Calculated properties

* Bi<sub>3</sub>In<sub>5</sub>S<sub>12</sub> (C2/m, monoclinic), hole-type charge carriers: HSE06 + spin-orbit coupling Seebeck coefficient α for a doping density of 1e+18/cm³ at 600 K 686 μV K⁻¹, Seebeck coefficient α for a doping density of 1e+19/cm³ at 600 K 488 μV K⁻¹, Seebeck coefficient α for a doping density of 1e+20/cm³ at 600 K 290 μV K⁻¹, Seebeck coefficient α for a doping density of 1e+21/cm³ at 600 K 97 μV K⁻¹